Computed values

Compound, Symmetry, Case, Theory, Remark, Surface energy [J/m^2]
Pd₃Ni, P6₃/mmc, "(0001)-oriented surface, d_slab = 4.4 Å", DFT (LDA), doubtful: it includes the strain energy of another functional's geometry, 2.02
Ba2Ag2AsSb, P-6m2, "(11-20) surface, 7.0 Å film", DFT (PBEsol), -, 0.80